{"compound": "BaMg2O3", "space_group": "Immm", "method": "HSE06+BSE", "Eb (lowest direct exciton) [eV]": 0.504, "589 nm refractive index with excitonic contributions included": 2.016}
{"compound": "ordered Rb0.5K0.5PF4", "space_group": "No. 5", "method": "HSE06+BSE", "Eb (lowest direct exciton) [eV]": 2.199, "optical gap (lowest bright exciton) [eV]": 4.038, "589 nm refractive index with excitonic contributions included": 1.580}
{"compound": "GeN2", "space_group": "No. 205", "system": "lattice fixed to that of SiN2", "method": "HSE06+BSE", "Eb (lowest direct exciton) [eV]": 0.361, "589 nm refractive index with excitonic contributions included": 2.347}
{"compound": "β-cristobalite-type germanium oxide", "space_group": "No. 122", "system": "+1.2% uniaxial strain parallel to [001]", "method": "HSE06+BSE", "Eb (lowest direct exciton) [eV]": 1.170, "optical gap (lowest bright exciton) [eV]": 4.840, "589 nm refractive index with excitonic contributions included": 1.698, "experimental value": "unstrained GeO2 (phase not stated): refractive index = 2.016 (at 589 nm, cation coordination 6, mean if anisotropic)"}
{"compound": "K2CaCl4", "space_group": "C2/m", "system": "-1% biaxial strain in the (010) plane", "method": "HSE06+BSE", "Eb (lowest direct exciton) [eV]": 1.083, "optical gap (lowest bright exciton) [eV]": 5.453, "589 nm refractive index with excitonic contributions included": 1.760}
{"compound": "scheelite-type calcium molybdate", "system": "-1% uniaxial strain parallel to [001]", "method": "HSE06+BSE", "Eb (lowest direct exciton) [eV]": 1.348, "optical gap (lowest bright exciton) [eV]": 3.837, "589 nm refractive index with excitonic contributions included": 2.112, "experimental value": "unstrained CaMoO4 (powellite, tetragonal, I41/a): refractive index = 1.974 (at 589 nm)"}
{"compound": "Rb2PbSe2O8", "space_group": "R-3m", "system": "on the lattice of K2PbSe2O8", "method": "HSE06+BSE", "Eb (lowest direct exciton) [eV]": 1.666, "optical gap (lowest bright exciton) [eV]": 4.106, "589 nm refractive index with excitonic contributions included": 1.923}
{"compound": "BeCN2", "space_group": "I-4m2", "system": "at 2.5 GPa", "method": "G0W0+BSE", "Eb (lowest direct exciton) [eV]": 1.182, "589 nm refractive index with excitonic contributions included": 1.896}